Computed values

| formula | symmetry | theory | average nearest-neighbor distance at the 7-coordinate K site [Å] |
|---|---|---|---|
| monoclinic KGeTaO5 | C2/c | r2SCAN meta-GGA | 2.655 |